DFT results

Compound  Space group  Case  Functional  Result
chalcopyrite MgSiAs<sub>2</sub>  I-42d, No. 122  -1.5% biaxial strain in the (100) plane  GGA-PBEsol  energy at which optical absorption first reaches 10 per micrometre 2.167 eV; spectral reflectance at 589 nm 39.90 %; 589 nm refractive index 4.407; extinction coefficient at 589 nm 0.306; 193 nm refractive index 1.290; extinction coefficient at 193 nm 2.523
triclinic C<sub>6</sub>H<sub>12</sub>N<sub>2</sub>Te<sub>4</sub>  P-1, No. 2  -  HSE06+D3  calculated band-gap energy 1.4 eV
rhombohedral Al<sub>3</sub>Se<sub>2</sub>  R-3m, No. 166  -  MS1  cell volume per atom 20 Å3/atom
monoclinic MnCoPt<sub>6</sub>Ni<sub>6</sub>  Cm, No. 8  -  r²SCAN  ΔE<sub>f</sub> -0.1 eV per atom
orthorhombic Sr<sub>2</sub>GeO<sub>4</sub>  Ama2, No. 40  -  r²SCAN  conduction-band effective mass 0.41 m_0
orthorhombic Ta<sub>2</sub>W<sub>6</sub>NbCr  Amm2, No. 38  -  r²SCAN  ΔE<sub>f</sub> 0.0 eV per atom
BaLa2O4  Cmcm  +0.75% uniaxial strain along [100]  r²SCAN  energy difference ΔE with respect to the unstrained lattice 0.452 meV per atom; longitudinal stress in uniaxial tension (+) or compression (−) 1.202 GPa
tetragonal TeOCl<sub>4</sub>  I4/m, No. 87  -  HSE  calculated band-gap energy 2.2 eV